First-principles data

Ni at the symmetric tilt GB in hcp Ru with boundary plane (11-21) and tilt axis [1-100], solute in place of Ru, solute density per area 4.77 nm⁻² / r2SCAN + Landauer transport (remark: this method missed its lab check on pure metals' clean boundaries; may not be converged) / added area-specific resistance vs. the undoped boundary 0.042 fΩ m² / Sharvin-corrected specific resistance 0.438 fΩ m² / electron reflection coefficient R (mean) 40.7 % / area-normalized Landauer conductance 0.9308 ×10¹⁵ S/m²